Computed values

Compound	Symmetry	System	Theory	Remark	Result
Ag5LaTe4	C2/m, No. 12	-	r²SCAN	-	formation enthalpy -0.5 eV per atom
MAX-phase GaTa2C	-	biaxially strained by +1% in the (0001) plane	PBEsol	-	mean density of states in a window of roughly ±0.2 eV centred on EF 0.393 states/eV per atom; energy difference ΔE with respect to the unstrained lattice 2.435 meV atom⁻¹; average in-plane normal stress (+ tensile, − compressive) 2.831 GPa
Mg5MnPt6	Immm	-	r²SCAN+rVV10	not the ground state; doubtful: it includes the strain energy of another functional's geometry	formation enthalpy -0.8 eV per atom
In6PSb5	Pmmm	-	r²SCAN	-	atomic volume 26 Å^3/atom
Al2Mn6ScGe4	P-6m2, No. 187	ferromagnetic configuration	r²SCAN	doubtful: it includes the strain energy of another functional's geometry	formation enthalpy -0.2 eV per atom
NbScO4	Cmmm, No. 65	+1.6% [100] uniaxial strain	G0W0+BSE	-	exciton binding energy (lowest direct state) 0.574 eV; refractive index n at 589 nm with electron-hole interaction 2.389
ZrNa2SeO6	R-3, No. 148	at the lattice parameters of Na2ZrTeO6	MACE-MPA-0 (machine-learned potential)	-	bulk modulus K 90 GPa
Ba3S	Cmme, No. 67	-	HSEsol+SOC	-	atomic volume 43 Å^3/atom
PtAg	P4/mmm, No. 123	-	WC	-	mean density of states in a window of roughly ±0.2 eV centred on EF 0.696 states/eV per atom
ZnNaCsS2	C2/c, No. 15	+1.5% [100] uniaxial strain	HSE06	-	computed lowest direct band-gap energy E_dir 3.537 eV; direction-averaged hole mass mh (harmonic mean) 0.891 m_e; energy difference ΔE with respect to the unstrained lattice 0.259 meV atom⁻¹; uniaxial stress (+ tensile, − compressive) 0.246 GPa
In2Ga2Co3	R-3m, No. 166	biaxially strained by +0.75% in the (10-10) plane	r²SCAN	-	mean density of states in a window of roughly ±0.2 eV centred on EF 0.850 states/eV per atom; energy difference ΔE with respect to the unstrained lattice 1.123 meV atom⁻¹; average in-plane normal stress (+ tensile, − compressive) 1.776 GPa
TiTa2WS8	P2/m	-	r²SCAN+D3(BJ)-ATM	-	atomic volume 19 Å^3/atom
SnLa2MgO6	R-3, No. 148	at the lattice parameters of MgLa2VO6	HSE06+BSE	doubtful	exciton binding energy (lowest direct state) 0.750 eV; optical gap (lowest bright exciton) 5.720 eV; refractive index n at 589 nm with electron-hole interaction 2.049
Rh2UGe2	I4/mmm, No. 139	-	PBEsol	-	formation enthalpy -0.5 eV per atom
Zn2Co3	P4/mmm, No. 123	-	r²SCAN	-	largest local spin magnetic moment μ_spin 1.897 Bohr magnetons
Ca2Ir3As4	P4mm	+1.5% uniaxial strain along [001]	TM	doubtful	mean density of states in a window of roughly ±0.2 eV centred on EF 0.410 states/eV per atom